Simulation summary

We ran r2SCAN+rVV10//rev-vdW-DF2 on Al(CH3)2F adsorbed on Al-terminated Ni2Al3(10-11) (remark: the same calculation in rev-vdW-DF2 missed its lab check on binding energies) and found that its harmonic free energy of adsorption at 10 Pa and 200 °C is -0.57 eV, its harmonic free energy of adsorption at 10 Pa and 300 °C is -0.31 eV and its harmonic free energy of adsorption at 10 Pa and 400 °C is -0.06 eV.
When aqueous Ge-O scission with H3PO4 as the etching species (Ge(OGeH3)(OH)2-OGeH3 cluster for GeO2) (associative attack at 1 molar etchant, with 3 more water molecules included explicitly) is calculated with ωB97M-V/SMD//B3LYP-D4 (remark: this method missed its lab check), the reactant complex (RC) electronic energy relative to infinitely separated reactants is -58.0 kJ mol⁻¹, the TS1 electronic energy relative to infinitely separated reactants (Ge-O bond forming, H transferring) is -37.7 kJ mol⁻¹, the E_el(INT1, adduct) − E_el(separated reactants) is -48.0 kJ mol⁻¹, the E_elec rel. to isolated reactants (2nd intermediate, adduct) is -65.1 kJ mol⁻¹, the relative electronic energy of TS2 (Ge-O scission, separated reactants as zero) is -48.3 kJ mol⁻¹ and the electronic energy change from the isolated reactants to the product complex is -62.1 kJ mol⁻¹.
When the V_O decorated with 2 H near the interface between Al2O3 and the (0001) face of 4H-SiC (depth 0.8 Å from interface 1 into amorphous Al2O3, 4H-SiC Si face (0001)) is calculated with HISS (remark: one site in one model; a lower structure may be missing; not checked against measurements), the total binding energy with respect to 2 isolated H atoms (positive = stable), with the charge state held at +2 is 5.96 eV.
We ran HSE06 on r2SCAN geometries on a Ga atom (neighbours O at 1.84, 1.87, 1.88 and 1.88 Å; nearest metal Ga at 3.23 Å; 4.31 Å from the defect) at an O vacancy with one H 4.0 Å away (charge 0; as H on metal; the missing O was bonded to 2 In and 2 Ga; the metals nearest to the vacant site are In at 1.7 Å, Zn at 1.8 Å, Ga at 2.2 Å, Ga at 3.2 Å and Ga at 3.6 Å) in amorphous mixed oxide of indium, gallium and zinc in the atomic proportions 2:3:1 (remark: not checked against measurements; a learned potential made the glass; it may ionize in a larger cell; this method's Ga and In couplings were 30 to 70% too small in two measured radicals; the isotropic part lacks core polarization; this form is never the stable one in HSE06) and found that its ⁶⁹Ga isotropic hyperfine coupling constant is 97.0 MHz, its smallest-magnitude principal value of the ⁶⁹Ga hyperfine tensor is 94.0 MHz, its intermediate-magnitude principal component of the gallium-69 hyperfine interaction is 94.0 MHz and its ⁶⁹Ga hyperfine principal value (largest in magnitude) is 103 MHz.
When interstitial H near the Al2O3/Si(001) interface (3.7 Å on the Si side of interface 1, the top Si(001) face under Al2O3, coordinated by 2 Si at charge +1 and by 1 Si at charge -1) is calculated with HSE06 (remark: one site in one model; its depth differs with its charge), the net spin moment, q = +1 is 0.00 Bohr magnetons, the nearest-neighbour distance of the H atom (H–Si), q = +1 is 1.585 Å and the IAO partial charge on H (charge state +1) is -0.10 e.
When P-3m1 HfS2 doped with 6.2×10^20 cm^-3 Cl on S sites (2.08% substitution) (layered bulk, neutral dopants in a periodic supercell, undoped r2SCAN+rVV10 lattice parameters, without SOC) is calculated with r2SCAN on r2SCAN+rVV10 geometries (remark: the same calculation in HSE06 missed its lab check), the theoretical ΔE_g (undoped host, same electron density, jellium background) is 0.011 eV, the Drude effective mass of the pure host with as many conduction electrons on a homogeneous positive background is 0.697 mₑ and the Drude plasma frequency of the pristine host with the same electron concentration and a uniform compensating background is 1.11 eV.
When an individual In atom on the (110) surface of W is calculated with r2SCAN+rVV10 (remark: this method missed its lab check on metal adatoms), the adsorption energy referenced to the isolated gas-phase atom (negative if bound) is -3.404 eV.
When the band of the umbrella of CH3 bonded to Ir (one mode per cell) at the reacting site after the step Pt(MeCp)Me3 → Pt(MeCp)Me2* + Me* on clean Ir(111) (A_cell = 1.0 nm²) is calculated with PBEsol (remark: such values missed their lab check in r2SCAN+rVV10; other bonds also changed, which the equation doesn't show; the product may have lower forms), the harmonic frequency ω is 1138 cm-1.